| Compound | Space group | System | observed | Method | Remark | Result |
|---|---|---|---|---|---|---|
| Sr$_2$HfMnO$_6$ | P4/mmm | - | - | DFT (PBEsol) | not the ground state; doubtful | mean density of states in a window of roughly ±0.2 eV centred on E$_F$ 0.148 states/eV per atom; spin polarisation near the Fermi level 88.92 % |
| ScAlO$_3$ | C2/m | +1.6% isotropic strain within the (001) plane | - | DFT (PBEsol) | - | E$_{strained}$ − E$_{unstrained}$ 5.647 meV per atom; mean in-plane stress σ$_∥$ (positive = tensile) 5.238 GPa |
| rock-salt CsCl | - | - | CsCl (CsCl type, Pm-3m): band gap 8.3 eV (mostly low-temperature values) | HSE06@PBE | - | theoretical energy gap 6.27 eV |
| HfVS$_4$ | Pc | - | - | DFT (PBE) | - | volume per atom 18.9 Å^3/atom |
| AgCu | P3m1 | - | - | EAM (force field) | - | volume per atom 14.9 Å^3/atom |
| Gd$_2$Au$_2$GaP | P$\bar{6}$m2 | - | - | DFT (PBEsol) | - | N(E$_F$) 0.616 states/eV per atom; spin polarisation near the Fermi level 18.87 %; maximum local spin moment 6.967 Bohr magnetons |
| MgHgI$_4$ | P$\bar{4}$m2 | -1.5% isotropic strain within the (001) plane | - | GW (G0W0 from LDA) | - | theoretical energy gap 2.94 eV |
| Ga4Se3S | Pm | - | - | SevenNet-l3i5+D3(BJ) (machine-learned potential) | - | isotropic shear modulus μ (Hill approximation) 15.09 GPa; VRH-averaged elastic modulus E 39.42 GPa; Poisson's ratio (Hill) 0.306 |